First-principles data

r2SCAN meta-GGA predicts that the fluorite CoSi₂ Σ17 (1 5̄ 5)/(7̄ 1̄ 1) asymmetric 61.9° grain boundary doped with interstitial carbon (rank 1 among 107 sites, lowest MLIP energy first, solute density 0.99 nm⁻²) (remark: may depend on the cell's size) has a shortest C-Si distance of 1.88 Å and a Voronoi volume of the C solute of 9.1 Å³.
r²SCAN ΔSCF on r²SCAN+rVV10 geometries predicts that a C atom (in C6H10; bonded to 2 H and 2 C; one of 2 alike) of reacted 3-hexyne (turned into C7H13 (with CH3 from the slab, on Si)) on α-cristobalite SiO2(101) with 2.4 OSiMe3 and 2.4 OH per nm² (coverage 0.61 per nm²) (remark: its lab check passed, but had no case like this; one of several forms of this termination; other products may be lower) has a core-level C 1s binding energy (from the vacuum level of the adsorbate-free surface, calibrated to one measured line) of 289.16 eV.
detailed balance with unit sticking on optB88-vdW//rev-vdW-DF2 gives SiHCl3 adsorbed on Si-terminated Mo3Si(110) (remark: the same calculation in rev-vdW-DF2 missed its lab check on binding energies) a log10 of the desorption rate constant in s⁻¹ (200 °C) of 10.5, a log10 of the desorption rate constant in s⁻¹ (300 °C) of 11.3 and a log10 of the desorption rate constant in s⁻¹ (400 °C) of 11.9.
HSE06-D3(BJ)//r²SCAN+rVV10 predicts that the reaction AlH2* + F* + SiH4(g) → AlH3* + SiH3F(g) at the added Al atom (originally bonded to 5 F) on α-AlF₃(011̄2) with a single AlF₃ ad-unit (surface unit cell of 1.92 nm²) (remark: not checked against measurements; a state may be metastable) has a reaction energy of the ligand's uptake of 1.11 eV.
B3LYP-D4/C-PCM with no outer waters predicts that [Hf(C₅H₇O₂)(OH)(H₂O)₄]²⁺(aq) (pentagonal bipyramidal, singlet, ligand bound by 2 carbonyl O; ligand, in any protonation state: acetylacetonate) has a highest harmonic wavenumber of 3903 cm-1.
HSE06 hybrid DFT gives the B–vacancy pair (V_C–B_C) in diamond (C) (charge -1, spin 1, about C3v symmetry, nucleus: B with 3 C at 1.57 Å, part of the defect, 2.58 Å from the atom with the most spin) a quadrupole coupling eQVzz/h of ¹¹B of 4.24 MHz, a field-gradient asymmetry η of 0.00, a net spin on the atom (in its Voronoi cell) of -0.075 electrons, a net s spin on the atom (in its PAW sphere) of -0.007 electrons and a net p spin on the atom (in its PAW sphere) of -0.048 electrons.
r2SCAN meta-GGA gives the Frank partial of vacancy type in ZnTe (F-43m) (Burgers vector 1/3⟨111⟩, line along ⟨110⟩, fault plane (111), lowest core structure found, dipole array with cores 20 Å apart) (remark: not checked against measurements) a smallest bond angle (at the Zn core) of 56 degrees, a largest bond angle (at the Zn core) of 148 degrees, a lowest change in an atom's Voronoi volume from the bulk (at the Zn core) of -14.0 % and a highest change in an atom's Voronoi volume from the bulk (at the Zn core) of 25.0 %.
r²SCAN+rVV10 gives the etch step *Hf + *OH + HF(g) + H2O(g) → *Hf-F + H2O(g) + H2O(g) (HF turning OH into H2O, with H2O as the proton's relay) on hydroxylated monoclinic HfO2(001), with 7.6 bridging OH per nm² (1.06 nm² cell) (remark: not checked against measurements; a better way to the gas may need less) a desorption energy of both gaseous products of 1.98 eV.
LAK gives N substituting for O in a stack of amorphous HfO₂ sandwiched between TiN(001) electrodes (distance to the outermost electrode plane 2.4 Å, interface 1, neighbours: 2 Hf, 1 Ti, sheet density 8.6×10¹³ cm⁻²) (remark: one site in one model; includes another atom's leaving its site; includes a wider rearrangement of the stack; not checked against measurements) a formation energy at the electrode's Fermi level (against N2 molecules and O2 molecules) of 1.85 eV.
rev-vdW-DF2 gives Mo(C6H6) adsorbed on Mo(111) a shortest bond from adsorbate Mo to surface Mo of 2.60 Å, a Mo-C bond length within the adsorbate of 2.34 Å and a C-C bond length within the adsorbate of 1.42 Å.
RPBE//rev-vdW-DF2 predicts that NbSi₂ (101̄1) (P6₄22) (outer planes as cut: Si/Si/Si/NbSi at depths of 0.0/0.1/0.7/1.2 Å) (remark: not checked against measurements) has a work function of 4.9 eV. Experiment gives NbSi2 (P6222) a work function of 4.2 eV.
DFT-LDA predicts that zinc blende GaN co-doped with 8.33% Zn and 8.33% Hf on the cation sites (fully relaxed, single Ga₄₀Zn₄Hf₄N₄₈ SQS) (remark: not checked against measurements) has an energy relative to the wurtzite phase of 3.9 meV per formula unit.
r2SCAN meta-GGA predicts that H migration by the interstitial mechanism in ZrSi2 (Cmcm) (at the highest saddle for diffusion in three dimensions, H next to 2 Si and 2 Zr) has a shortest H-Si distance of 1.70 Å, a shortest H-Zr distance of 1.94 Å, a distance of H from the nearest ideal Si site of 1.60 Å and a length of H's hop of 1.21 Å.
r²SCAN+rVV10 predicts that polar orthorhombic (Pca21) HfO2 with La on 6.25% of the cation sites, Ce on 3.12% of the cation sites and compensating vacancies on 1.56% of the O sites (stress-free, one quasi-random Hf29La2CeO63 cell, lowest unconstrained path found for polarization reversal in 32 formula units) (remark: the saddle is unconfirmed) has a volume per cation site (at the transition state) of 34.00 Å³ and a calculated band gap (at the transition state) of 2.4 eV.
PBEsol ΔSCF on r²SCAN+rVV10 geometries predicts that an F atom (in F3S; bonded to S; one of 3 alike) of reacted SF6 (split into F3S (on Ru) and 3 × F (on Ru)) on bare Ru(0001) (coverage 0.99 per nm²) (remark: its lab check passed, but had no case like this; other products may be lower) has a core-level F 1s binding energy (from the Fermi level, calibrated to one measured line) of 686.04 eV.
r²SCAN with half a core hole gives an O atom (neighbours Zn at 2.00 Å (which has 4 O), Ga at 2.01 Å (5 O), In at 2.06 Å (6 O), In at 2.26 Å (5 O)) in a-InGaZnO₄ cooled at a rate of 270 × 10¹² K/s (1 eV broadening applied, energies calibrated with the experimental ZnO peak, for defect-free quenched realization 3 after reorganising to a lower-energy structure) (remark: such values missed their lab check; a learned potential made the glass) an onset of the O K-edge absorption (where the cross-section reaches 0.25 Mb) of 531.72 eV, a centroid of the O K-edge absorption (over 528 to 548 eV) of 539.09 eV, a peak energy of the O K-edge absorption (1st of 4 peaks) of 533.2 eV, a peak energy of the O K-edge absorption (2nd of 4 peaks) of 535.0 eV, a peak energy of the O K-edge absorption (3rd of 4 peaks) of 540.8 eV and a peak energy of the O K-edge absorption (4th of 4 peaks) of 545.1 eV.